DFT results

r²SCAN+rVV10//rev-vdW-DF2 predicts that Si2H6* → 2 SiH3* on Si-precovered Ru(0001) (11.8 Si/nm²) (cell cross-section 1.02 nm^2) (remark: the same calculation in rev-vdW-DF2 missed its lab check on clean surfaces' barriers; the surface itself rearranges; the layer rearranges into a lower form than its reference; the layer has a lower arrangement that the search missed; a lower path, on which other bonds change too, may exist) has a reverse activation energy relative to the separately adsorbed products of 2.63 eV. B2GP-PLYP-D3(BJ)//ωB97X-D3(BJ) predicts that the gas-phase dissociative ionization e⁻ + AlMe2Br → AlMe2⁺ + Br + 2 e⁻ (remark: not checked against measurements) has an E_th (thermochemical, 0 K) of 10.64 eV. HSE06 ΔSCF on r²SCAN+rVV10 geometries gives a surface Zr atom (bonded to 6 O, and to O of the adsorbate; 1.7 Å below the adsorbate-free surface's top heavy atom) beside reacted BuPO3H2 (split into C4H10O3P (on Zr) and H (on O)) on hydroxylated monoclinic ZrO2(-111), with 4.5 bridging OH per nm² (coverage 0.75 per nm²) (remark: its lab check passed, but had no case like this; other products may be lower; less sure for a transition metal in a compound) a Zr 3d5/2 BE shift from the substrate signal of 0.12 eV. LAK on r²SCAN geometries predicts that an O atom (bonded to 1 In, 1 Ga and 1 Zn; 2.49 Å from the defect) at interstitial H (charge -1; as H on metal; nearest metals In at 1.7 Å, Ga at 2.4 Å, In at 2.6 Å, In at 3.1 Å and In at 3.2 Å) in amorphous InGaZnO4 (remark: such values missed their lab check; a learned potential made the glass; usually not the lowest form at this charge) has a ¹⁷O quadrupole coupling C_Q (eQV_zz/h) of 4.28 MHz. r2SCAN meta-GGA predicts that an O atom (bonded to 1 In, 1 Ga and 2 Zn; 2.90 Å from the defect) at interstitial H (charge -1; as a hydroxyl; nearest metals Zn at 2.3 Å, Zn at 2.5 Å, In at 2.8 Å, In at 2.8 Å and Zn at 2.9 Å) in amorphous phase of In-Ga-Zn-O with 3:1:2 cation stoichiometry (remark: such values missed their lab check; a learned potential made the glass; it may ionize in a larger cell; metals trap two of the electrons, and in HSE06 such forms are almost never as stable as charge +1) has a ¹⁷O quadrupole coupling C_Q (eQV_zz/h) of -3.46 MHz and an asymmetry parameter of the nuclear quadrupole interaction of 0.12. B2GP-PLYP-D3(BJ)//ωB97X-D3(BJ) predicts that dissociative electron ionisation of an isolated CH3CHF2 molecule into CHF2⁺, neutral CH3 and 2 outgoing electrons (parent molecule: 1,1-difluoroethane) (remark: this method's mean absolute error is over its lab check's limit) has an E_th (thermochemical, 0 K) of 12.71 eV. r²SCAN+rVV10 gives the band of the bend of OH bonded to Si (the highest in wavenumber of 3 such; one mode per cell) at the reacting site after the step O-H* + Hf(OMe)4 → O-Hf(OMe)3* + MeOH on α-cristobalite SiO2(101) with 4.9 single silanols per nm² (1.6 nm² cell) (remark: not checked against measurements; the product may have lower forms) an IR band intensity per simulation cell (electric field along the surface normal) of 0.3 km/mol. PBEsol ΔSCF on r²SCAN geometries predicts that the O_N-O_N associate in Si2N2O (space group Cmc21, #36) (charge -2, atom: Si with 1 O at 1.67 Å and 2 N at 1.78 to 1.82 Å, 1.7 Å from the defect) (remark: such values missed their lab check; the frozen core may make Si's shifts 10 to 20% too large) has a ΔE_B(Si 2p) relative to the perfect crystal of -2.82 eV. r²SCAN+rVV10//rev-vdW-DF2 predicts that BH on Ni(111) (remark: the same calculation in rev-vdW-DF2 missed its lab check) has a formation energy with BH3(g) and H2(g) as reference states of -1.39 eV. PBEsol on HSE06 geometries gives the Cr_Si defect in 4H-SiC (4H polytype, charge -2, spin 2, on the quasi-cubic site of Si, about C3v symmetry, nucleus: Si with 4 C at 1.83 to 1.91 Å, 3.07 Å from the atom with the most spin, mean of 3 alike) a spin density integrated over the atom's Voronoi cell of 0.011 electrons. HSE06 hybrid DFT gives the H_i-H_i associate in beta-Si3N4 (charge -1, spin 1/2, about Cs symmetry, nucleus: N with 3 Si at 1.71 to 1.75 Å, 1.75 Å from the atom with the most spin, mean of 2 alike, the higher in isotropic coupling's size of 2 such) (remark: this charge is never the stable one) a N_p↑ − N_p↓ in the atom's PAW sphere of 0.015 electrons. transition-state theory on optB88-vdW//r²SCAN+rVV10 (no better than guessing on published processes) predicts that the initial uptake of MoCl5 after the inhibitor aniline (100 Pa; a full layer wherever it stays) on Cu2O(100) with 5.6 bridging OH per nm² (a model of copper's native oxide) versus amorphous SiO2 with 4.1 OH per nm² (precursor at 10 Pa) (remark: r2SCAN+rVV10 missed its lab check on sticking probabilities; first steps on ideal surfaces, not a film's selectivity; one patch of a glass that a learned potential made; the slab has a lower form; this approach missed its lab check on selectivity; uptake on SiO2 may be too low; uptake on oxidised Cu is rough) has a log10(rate on oxidised Cu / rate on SiO2) at 250 °C of -17.2, a log10(rate on oxidised Cu / rate on SiO2) at 400 °C of -13.9 and a log10(rate on oxidised Cu / rate on SiO2) at 550 °C of -11.4. r²SCAN+rVV10 gives the etch step (*Ge)2(*GeH)SiH + HF(g) → (*Ge)2SiHF + *GeH2 (HF breaking the Si-Ge dimer bond) on Si0.5Ge0.5(100)-(2×1), with one H on each dimer atom (at a site where one Si atom starts bonded to H at 1.49, Ge at 2.38, Ge at 2.39, Ge at 2.44 Å, 1.22 nm² cell) (remark: not checked against measurements; one random arrangement of the alloy) a pre-reaction adsorption energy, negative for a bound state of -0.23 eV and a ΔE from the separated reactants to the product of -1.16 eV. harmonic transition-state theory on r²SCAN+rVV10//rev-vdW-DF2 gives the NiSi(010) surface step C2H5(ad) → C2H4(ad) + H(ad) (Ni/Si-terminated, cell edges b < a < c) (remark: the same calculation in rev-vdW-DF2 missed its lab check on barriers) a log10(k_f/s⁻¹) at 200 °C of -0.5, a log10(k_f/s⁻¹) at 300 °C of 1.7, a log10(k_f/s⁻¹) at 400 °C of 3.3 and a log10(k_rev/s⁻¹) at 300 °C, per site at unit coverages of -3.5. r²SCAN+rVV10 predicts that a Hf monomer on Cu(100) (remark: this method missed its lab check on barriers) has a ΔE_hop, easy direction of 0.562 eV and an exchange diffusion barrier with a surface atom of 0.727 eV. PBE0-D3(BJ)//ωB97X-D3(BJ) gives the gas-phase electron-impact dissociative ionization WF5(OH) + e⁻ → F⁺ + WF4(OH) + 2e⁻ (remark: not checked against measurements) an E_th (thermochemical, 0 K) of 22.14 eV. PBE0-D4//rev-vdW-DF2 gives the sublimation 1/2 Ga2(C7H13N2)2(Me)4(s) → GaC9H19N2(g) (C7H13N2 has SMILES CC(C)[N-]C1=NCCC1) (molecular solid, P21/c, 2 f.u. per primitive cell, assumed isostructural with the aluminum analogue) (remark: the same calculation in rev-vdW-DF2 missed its lab check on differences between like compounds) an electronic sublimation energy (no vibrational corrections) of 117.4 kJ mol⁻¹ and an enthalpy change on sublimation at 298 K of 110.6 kJ mol⁻¹. HSE06 ΔSCF gives a Si atom (bonded to 3 O at 1.64 to 1.65 Å and 1 Si at 2.53 Å; 1.3 Å from the defect's centre; 5.8 Å into the amorphous SiO2 from the interface at the C face (000-1) of 4H-SiC) at an O vacancy (charge 0; 5.4 Å into the amorphous SiO2 from the interface at the Si face (0001) of 4H-SiC) in a stack of nitrided SiO2 film on the polar 4H-SiC surfaces (remark: atoms' shifts narrowly missed their lab check; one small model of the interface; the frozen core made Si's shifts 12% too large in test molecules; includes this model's interface dipole) a ΔBE(Si 2p) vs. the interior average of defect-free 4H-SiC of 2.09 eV. r²SCAN+rVV10 gives (Zn, Si) co-doped layered hexagonal Al0.75Sc0.25N with 8.33% Zn and 8.33% Si on the cation sites, layers held flat (fully relaxed, single Al28Sc12Si4Zn4N48 SQS) a mean Bader net atomic charge on aluminum of 2.51 e, a mean Bader net atomic charge on silicon of 3.13 e, a mean Bader net atomic charge on scandium of 1.88 e, a mean Bader net atomic charge on zinc of 1.13 e and a mean Bader net atomic charge on nitrogen of -2.29 e. r²SCAN + Boltzmann transport with a constant mean free path gives GaPdLi2 (space group F-43m, #216) (r2SCAN-optimized geometry) (remark: not checked against measurements) a [ρ(B) − ρ(0)]/ρ(0) (orbital, B ⊥ J, mean of three axes, Bλ = 100 T nm) of 0.38 %, a [ρ(B) − ρ(0)]/ρ(0) (orbital, B ⊥ J, mean of three axes, Bλ = 1000 T nm) of 17 %, a three-axis-averaged longitudinal orbital magnetoresistance at Bλ = 100 T·nm of 0.17 % and a three-axis-averaged longitudinal orbital magnetoresistance at Bλ = 1000 T·nm of 6.2 %. rev-vdW-DF2//PBE0-D3(BJ) gives the gas-phase reaction Sc(Me-amd)Cp2 → Sc(CH3NC(CH2)NCH3)Cp + CpH (Me-amd: N,N'-dimethylacetamidinate) (remark: not checked against measurements) a ΔH_rxn at 298 K of 281.5 kJ mol⁻¹. r²SCAN+rVV10 predicts that the reaction Ta-O + NH3 → Ta-NH2 + H-O of one molecule with one Ta-O bond in amorphous Ta2O5 (at one 2.13 Å bond picked as typical, with the attacked Ta bonded to 6 O, and the leaving O to 3 Ta at angles of 98° and 147° to the bond) (remark: barely checked against measurements; a learned potential made the glass; probably about 0.2 eV too low, to judge by coupled cluster on molecules; the search is unsure in glasses with a metal; the attacked bond doesn't fully break) has an E(TS) − E(free molecule) − E(empty glass) of 1.57 eV and a ΔE‡ relative to the molecule's lowest minimum beside the bond of 1.44 eV. PBEsol on HSE06 geometries gives the Co_Si defect in diamond cubic Si (space group Fd-3m, #227) (charge -1, spin 1, about Cs symmetry, nucleus: Si with 1 Co at 2.31 Å and 3 Si at 2.34 to 2.35 Å, 2.31 Å from the atom with the most spin) (remark: the isotropic part lacks core polarization) a ²⁹Si isotropic hyperfine coupling constant of -16.9 MHz and an A_dip(²⁹Si) (A∥ = A_iso + 2A_dip) of -6.44 MHz. ωB97M-V on a saddle from the learned potential OrbMol-v2 predicts that the abstraction reaction SiH3N(CH3)2 + O → SiH2N(CH3)2 + OH in the gas phase (remark: not checked against measurements; DFT didn't confirm this saddle) has a transition-state electronic energy relative to the separated reactants (triplet path) of -7.6 kJ/mol.